Computed values

| Formula | Space group | Case | Functional | Result |
|---|---|---|---|---|
| NaCu4Se3S | P3m1 | - | AM05 | calculated electronic band gap 0.0 eV |
| RuIr3 | P63/mmc | (10-10) surface, 9.4 Å film | MACE-MPA-0 (machine-learned potential) | surface energy per unit area 2.5 J m-2 |